Crystal; Space group; Theory; Result
OsSiS; P2_1/c; hybrid DFT (HSE06); "calculated smallest direct band-gap energy E_g,dir 1.56 eV; calculated band gap in the presence of spin-orbit coupling 1.19 eV"
Al2BiSb; I-42d; a fit to the RPA's screening (on r2SCAN's bands); reciprocal screening length 1.11 Å⁻¹